Simulation summary

crystal & symmetry & system & functional & distance between Pd and its closest neighboring atom at the core, charge 0 [Å] & Loewdin partial charge of the palladium atom at the dislocation core, for overall defect charge 0 [e] & distance r from the core center, most stable site, charge state 0 [Å] & percentage excess in Voronoi volume, in the pristine core, at its preferred site in charge state 0 [%] \\
\hline
Si & Fd$\bar{3}$m & Pd on an interstitial site at the Frank sessile partial dislocation of interstitial type, Burgers vector 1/3⟨111⟩, line along ⟨110⟩, fault plane (111), core structure: 5/7 ring, with every atom fourfold, one defect per 15.4 Å of line & r2SCAN meta-GGA & 2.30 & 0.36 & 1.8 & 1.4 \\